{"compound": "Ca2Pd3O8", "space_group": "R-3m", "system": "free holes", "method": "r²SCAN with spin–orbit coupling", "remark": "The undoped crystal's own electrons and holes change the coefficient by 10 μV/K or more up to 10¹⁹ per cm³ at 900 K, and the second set's often at heavier doping and lower temperature too. Those values, of which some even have their sign reversed, hang on the gap, and on giving electrons and holes the same relaxation time. r2SCAN usually makes a gap too narrow. HSE06 gives these bands a gap of 2.78 eV; The holes are so heavy that they may hop rather than move in bands, which the calculation assumes", "Seebeck coefficient S at T = 900 K and doping concentration 1e+18 cm⁻³ [μV/K]": -140, "Seebeck coefficient S at T = 900 K and doping concentration 1e+19 cm⁻³ [μV/K]": 603, "Seebeck coefficient S at T = 900 K and doping concentration 1e+20 cm⁻³ [μV/K]": 450, "Seebeck coefficient S at T = 900 K and doping concentration 1e+21 cm⁻³ [μV/K]": 255}
{"compound": "B2 iron monosilicide", "system": "free holes", "method": "r²SCAN with spin–orbit coupling", "remark": "The undoped crystal's own electrons and holes change the coefficient by 10 μV/K or more up to 10²¹ per cm³ at 300 K, up to 10²¹ at 600 K and up to 10²¹ at 900 K, and the second set's often at heavier doping and lower temperature too. Those values hang on the overlap, and on giving electrons and holes the same relaxation time", "Seebeck coefficient S at T = 900 K and doping concentration 1e+18 cm⁻³ [μV/K]": 22, "Seebeck coefficient S at T = 900 K and doping concentration 1e+19 cm⁻³ [μV/K]": 22, "Seebeck coefficient S at T = 900 K and doping concentration 1e+20 cm⁻³ [μV/K]": 24, "Seebeck coefficient S at T = 900 K and doping concentration 1e+21 cm⁻³ [μV/K]": 33}